Computed values

r2SCAN meta-GGA gives gold-site zinc in Heusler InAu2Lu (substituted fraction x = 1/16) a density of states within about 0.4 eV of the Fermi level of 0.321 states/eV per atom.
GGA-PBE gives ScHfZr2N (space group Cmc21) (remark: doubtful: the average over energy may be far from the value at the Fermi level itself, and can even change the other way) a density of states within about 0.4 eV of the Fermi level of 0.713 states/eV per atom.
DFT-LDA gives silicon-site tin (site 1 of 2) in 6R-calcium disilicide (substituted fraction x = 1/16) (remark: doubtful) a density of states within about 0.4 eV of the Fermi level of 0.199 states/eV per atom.
RPBE gives rhodium-site bismuth in orthorhombic PtRhO4 (space group Cmmm) (substituted fraction x = 1/4) a density of states within about 0.4 eV of the Fermi level of 0.469 states/eV per atom.
DFT-LDA predicts that Bi substituting for Sn (next to 2 C and 2 Ge) in SnSi2CGe2 (space group P1) (1 in 6) has a density of states within about 0.4 eV of the Fermi level of 0.140 states/eV per atom.
r²SCAN+rVV10 predicts that germanium-site antimony in tetragonal MoGeSi (space group I4mm) (substituted fraction x = 1/9) has a density of states within about 0.4 eV of the Fermi level of 0.165 states/eV per atom.
GGA-PBE gives Zn substituting for Pt in MnPtSb (space group F-43m) (25% Zn) a density of states within about 0.4 eV of the Fermi level of 0.319 states/eV per atom, a spin polarisation near the Fermi level of 14.93 %, a net spin moment of the cell of 17.77 μB and a largest spin moment on one atom of 3.980 μB.
GGA-PBEsol predicts that titanium-site vanadium in rhombohedral ordered Hf0.5Ti0.5Si (space group R-3m) (substituted fraction x = 1/8) has a density of states within about 0.4 eV of the Fermi level of 0.321 states/eV per atom.